Simulation summary

Task: estimate the r2SCAN+rVV10 result for K₃Au₃Bi₂ (R3̄m, rhombohedral).
Answer: volume 30.1 Å³ per atom